Computed values

tetragonal InSc2YN4 (I-4m2), Zr replacing Y (Zr_{Y}), site fraction 1/4
functional: MACE-MPA-0 (machine-learned potential)
substitution energy: -0.6 eV

monoclinic WTa4C5 (C2/m)
functional: DFT (PBEsol)
mean density of states in a window of roughly ±0.4 eV centred on EF: 0.352 states/eV per atom

tetragonal Ga4InAs5 (I-4)
functional: SevenNet-0 (machine-learned potential)
G_VRH: 23.28 GPa
modulus of elasticity (Hill average): 60.95 GPa
C11: 80.63 GPa
C12: 37.63 GPa
C13: 41.16 GPa
C33: 77.36 GPa

GeSiN2O (P21)
functional: PW91
theoretical minimum vertical band gap: 3.862 eV

GeSe2 (Fdd2), (100) surface, 6.9 Å film
functional: DFT (PBE)
ionization energy: 5.4 eV

wurtzite ZnSe(10-10) (P6_3mc), thickness t = 13.8 Å
functional: HSE06@PBE
electron affinity (EA): 3.7 eV
measured: ZnSe (F-43m): electron affinity = 4.09 eV (approximate value)

YAgMg (P31m), neutral Mg-on-Ag antisite, 27-atom cell
functional: rev-vdW-DF2
mean density of states in a window of roughly ±0.4 eV centred on EF: 0.845 states/eV per atom

SiCO4 (C2221), B substituting for C, 1 in 4
functional: DFT (PBEsol)
net spin magnetic moment per cell: 0.968 Bohr magnetons
maximum spin magnetic moment on a single atom: 0.106 Bohr magnetons

zinc-blende CdTe (F-43m), (110) surface, 7.0 Å film
functional: DFT (PBE)
electron affinity (EA): 3.6 eV
measured: CdTe (cubic, F-43m): electron affinity = 4.28 eV

δ-MoN (P6_3mc), Bi replacing Mo (Bi_{Mo}) (site 2 of 2), site fraction 1/16
functional: DFT (PBEsol)
mean density of states in a window of roughly ±0.4 eV centred on EF: 0.455 states/eV per atom

rhombohedral Sc2O3(0001) (R-3c), thickness t = 7.2 Å
functional: DFT (PBE)
theoretical energy gap: 4.8 eV
measured: bulk Sc2O3 (Ia-3): band gap = 5.7 eV

triclinic VNbO5 (P1), neutral vanadium self-interstitial, simulation box of 28 atoms
functional: DFT (PBE)
largest displacement magnitude among host-lattice atoms: 0.532 Å